{"compound": "eulytine-type Bi4Ge3O12", "system": "As-on-Bi substitution (AsBi), substitution level 1/8", "method": "r2SCAN+D3(BJ)-ATM", "substitutional energy [eV]": 0.8}
{"compound": "AlB2-type TiB2", "space_group": "P6/mmm", "system": "Br substituting for B, 1 in 16", "method": "HSE06", "remark": "doubtful: it includes the strain energy of another functional's geometry", "substitutional energy [eV]": 11.3}